HSE06 gives an In4GaTe5(010) slab (space group No. 71) (slab thickness = 12.3 Å) (remark: doubtful) a density of states within about 0.2 eV of the Fermi energy of 0.269 states/eV per atom.
PBEsol predicts that the (11-20) surface of NbWSi2C4 (space group P3m1) (7.8 Å film) has a density of states within about 0.2 eV of the Fermi energy of 0.244 states/eV per atom.
BLYP gives a Hf6NiSe2(10-10) slab (space group No. 189) (slab thickness = 19.0 Å) a density of states within about 0.2 eV of the Fermi energy of 0.819 states/eV per atom.
PBEsol predicts that an Y6Al2N(111) slab (space group No. 225) (slab thickness = 11.0 Å) has a density of states within about 0.2 eV of the Fermi energy of 1.055 states/eV per atom.
r2SCAN gives CaLaIrCu (space group No. 38) a density of states within about 0.2 eV of the Fermi energy of 0.536 states/eV per atom and an average v_F of 4.211 10⁵ m/s.
PBEsol gives Au2Ag2SnBi (space group No. 107) a density of states within about 0.2 eV of the Fermi energy of 0.326 states/eV per atom, a Hill-averaged shear modulus G_H of 26.29 GPa, an isotropic Young's modulus in the Voigt–Reuss–Hill (VRH) scheme of 72.42 GPa, a stiffness matrix element C11 of 119.7 GPa, a stiffness matrix element C12 of 86.54 GPa and a stiffness matrix element C13 of 86.42 GPa.
HSE06 predicts that the (10-10) surface of Ti6Bi2P (space group P-62m) (18.8 Å film) has a density of states within about 0.2 eV of the Fermi energy of 0.531 states/eV per atom.
r2SCAN+rVV10 gives a L12 VPd3(111) slab (slab thickness = 11.1 Å) a density of states within about 0.2 eV of the Fermi energy of 0.840 states/eV per atom, a spin polarization around the Fermi energy of 56.01 % and a maximum local spin moment of 2.117 μ_B.
HSE06 predicts that V3Ru4Ni (space group I4/mmm) has a density of states within about 0.2 eV of the Fermi energy of 0.491 states/eV per atom.
PBEsol gives a NbTi5C6(010) slab (space group No. 12) (slab thickness = 4.6 Å) a density of states within about 0.2 eV of the Fermi energy of 0.512 states/eV per atom.
HSE12 predicts that a SrPdCuGe2(100) slab (space group No. 119) (slab thickness = 4.3 Å) has a density of states within about 0.2 eV of the Fermi energy of 0.326 states/eV per atom.
HSE06 predicts that ScSnO2 (space group R-3m) has a density of states within about 0.2 eV of the Fermi energy of 0.092 states/eV per atom.